First-principles data

1. rhombohedral Ba$_{2}$LuBiO$_{6}$ (R-3): r²SCAN static dielectric constant 23.8
2. rhombohedral perovskite LaGaO$_{3}$, (0001) plane strained biaxially by +3.6%: AM05 static dielectric constant 42.6; vs measured: unstrained LaGaO3 (orthorhombic perovskite, Pnma): static permittivity 26
3. trigonal Cd$_{5}$ZnS$_{5}$Se (P3m1): PBEsol (remark: doubtful) static dielectric constant 9.7
4. hexagonal CaCdAsH (P6$_{3}$mc), under uniaxial strain of +1.5% in the [11-20] direction: GAM (remark: doubtful) static dielectric constant 24.3
5. monoclinic Mg$_{4}$BiAsN$_{6}$ (Cm): PBEsol (remark: doubtful) static dielectric constant 10.7
6. KNaTiF6 (P312), +1% biaxial strain in the (10-10) plane: PBEsol static dielectric constant 5.9
7. NbN (I41md), +2.4% biaxial strain in the (001) plane, other dimensions held: PBEsol (remark: doubtful) static dielectric constant 31.0
8. monoclinic MgY$_{2}$F$_{8}$ (C2/m), under uniaxial strain of +3% in the [010] direction: r2SCAN+D3(BJ)-ATM static dielectric constant 8.6
9. rhombohedral SrLa$_{2}$ZrO$_{6}$ (R3): r²SCAN static dielectric constant 19.1
10. ZnB2GeO6 (R-3): r²SCAN static dielectric constant 10.0
11. Bi2SiO5 (Cmc21), +3.6% shear strain between [001] and [010]: PBEsol static dielectric constant 30.2; vs measured: unstrained Bi2SiO5 (orthorhombic, Cmc21): static permittivity 30
12. monoclinic LaAlS$_{2}$ (P2$_{1}$/m): PBEsol (remark: doubtful) static dielectric constant 31.9
13. triclinic Bi$_{3}$SbNb$_{4}$O$_{16}$ (P1): r²SCAN static dielectric constant 38.0
14. tetragonal K$_{2}$BeGeTe$_{4}$ (I-4), (001) plane strained biaxially by +3%: r²SCAN static dielectric constant 12.7
15. LuWN3 (Ama2): r²SCAN static dielectric constant 20.2
16. half-Heusler TiPdGe: PBEsol static dielectric constant 26.2
17. ScNbO4 (C2/m): PBEsol static dielectric constant 22.2
18. Ba2Bi2O2Te3 (C2/m): r²SCAN static dielectric constant 41.1
19. monoclinic CaNb$_{2}$O$_{6}$ (C2/m), (001) plane strained biaxially by +0.5%: PBEsol static dielectric constant 16.7; vs measured: unstrained CaNb2O6 (Pbcn): static permittivity 22.8 (298 K, component 11, at 5-500 kHz)
20. tetragonal Rb$_{2}$HfCl$_{4}$Br$_{2}$ (I4/m): r2SCAN+D3(BJ)-ATM static dielectric constant 6.3
21. tetragonal AgScSnO$_{4}$ (I-4): PBEsol static dielectric constant 8.7
22. rhombohedral ordered Mg$_{0.8}$Zn$_{0.2}$O (R-3m): PBEsol static dielectric constant 12.2
23. orthorhombic CsRbLi$_{2}$Zn$_{2}$O$_{4}$ (C222), under uniaxial strain of -2% in the [001] direction: r²SCAN static dielectric constant 12.4
24. tetragonal AgAlSiSe$_{4}$ (I-4), under uniaxial strain of +2% in the [001] direction: r²SCAN static dielectric constant 8.5